DFT results

| formula | symmetry | method | result |
|---|---|---|---|
| AlPd2Ca | P63/mmc, #194 | r2SCAN | NN Pd–Al separation 2.57 Å; NN Ca–Pd separation 3.04 Å |
| Rh3NdB2 | P6/mmm, #191 | r2SCAN | NN Rh–B separation 2.22 Å; shortest Nd–Nd bond length 3.12 Å |
| Yb3Al5O12 | Ia-3d | r2SCAN | NN Al–O separation 1.76 Å; NN Yb–O separation 2.29 Å |
| Ga8Ir3Er3 | Immm, #71 | r2SCAN | shortest Ga–Ga bond length 2.51 Å; NN Ir–Ga separation 2.54 Å; NN Er–Ir separation 2.92 Å; NN Er–Ga separation 3.00 Å |
| PtNi2Sc4 | R-3m, #166 | r2SCAN | NN Sc–Ni separation 2.68 Å; NN Sc–Pt separation 2.79 Å |
| SnFr2Cl4 | I4/mmm, #139 | r2SCAN+rVV10 | NN Sn–Cl separation 2.75 Å; NN Fr–Cl separation 3.47 Å |
| In8PdCe2 | P4/mmm, #123 | r2SCAN | NN Pd–In separation 2.80 Å; shortest In–In bond length 3.00 Å; NN Ce–In separation 3.28 Å |
| SnCu6Y12 | Im-3, #204 | r2SCAN | shortest Cu–Cu bond length 2.42 Å; NN Y–Cu separation 2.72 Å; NN Y–Sn separation 3.52 Å |
| Cs2TiSeS2 | Cmcm | r2SCAN+rVV10 | NN Ti–Se separation 2.37 Å; NN Ti–S separation 2.39 Å; NN Cs–S separation 3.48 Å |
| Al3Zn4 | P-1, #2 | r2SCAN | NN Zn–Al separation 2.74 Å; shortest Zn–Zn bond length 2.74 Å |
| NpPa2O6 | P-3m1, #164 | r2SCAN | NN Pa–O separation 2.20 Å; NN Np–O separation 2.43 Å |
| Hf2PdGa | Amm2 | r2SCAN | NN Pd–Ga separation 2.65 Å; NN Hf–Ga separation 2.80 Å |